DFT results

tetragonal Ga2IrRhNi2Ti2 in P-4m2 by r2SCAN => bulk modulus 203 GPa